First-principles data

Compound & Symmetry & Functional & D(EF) [per eV per atom] \\
\hline
HfRuAl5 & P4/mmm & r²SCAN & 0.35 \\
DyCu4Au & No. 216 & r²SCAN & 0.52 \\
Rh5Ir & No. 65 & r²SCAN & 1.12 \\
SrMg2Ga & No. 129 & r²SCAN & 0.46 \\
LaMgIrO6 & No. 149 & r²SCAN & 0.42 \\
NbFe6Ge6 & No. 191 & r²SCAN & 0.49 \\
Nd2Co15Ga2 & No. 166 & r²SCAN & 0.65 \\
Au7Sn & C2/m & r²SCAN & 0.30 \\
PdAg6Au5 & No. 12 & r²SCAN & 0.26 \\
BaZn2In2 & I4/mmm & r²SCAN & 0.40 \\
CaTiIr2 & No. 123 & r²SCAN & 0.35 \\
NiPt5 & No. 65 & r²SCAN & 1.03 \\
Nb2Se3S & P-6m2 & r2SCAN+rVV10 & 0.33 \\
La2NiPt3As4 & No. 115 & r²SCAN & 0.29 \\
Y2Cu4Ga3Si & No. 115 & r²SCAN & 0.40 \\
Sr2Pt3Ge5 & No. 72 & r²SCAN & 0.33 \\
PdAu8Al6 & No. 148 & r²SCAN & 0.30 \\
BaPdCuP2 & No. 119 & r²SCAN & 0.27 \\
Y4Ni2InSi4 & C2/m & r²SCAN & 0.30 \\
La2MgIn & No. 225 & r²SCAN & 0.85 \\
Ta3W & No. 10 & r²SCAN & 0.95 \\
Sr2Pd3Cu & R-3m & r²SCAN & 0.38 \\
La2NiCuCd4 & No. 38 & r²SCAN & 0.35 \\
KAgZrTeSe2 & P21/m & r2SCAN+rVV10 & 0.029 \\
CrTi2S4 & No. 12 & r²SCAN & 0.31 \\
SrRh2Si2 & No. 70 & r²SCAN & 0.33 \\
ScPtP & No. 189 & r²SCAN & 0.13 \\
HfAuZn & No. 187 & r²SCAN & 0.60 \\
Ta2Rh3 & No. 43 & r²SCAN & 0.67 \\
Sc4IrZn2Ga & No. 166 & r²SCAN & 0.50 \\
Mn6RhPt & P4/mmm & r²SCAN & 0.38 \\
MgAlF6 & No. 225 & r²SCAN & 0.62 \\